DFT results

When a tantalum dopant on a gallium site in zinc blende gallium monophosphide (F-43m) is calculated with DFT (r2SCAN) (remark: this charge state isn't settled), the nearest-neighbour Ta–P distance, charge state -1 is 2.38 angstrom and the displacement of Ta from the lattice site in charge state -1 is 0.04 angstrom.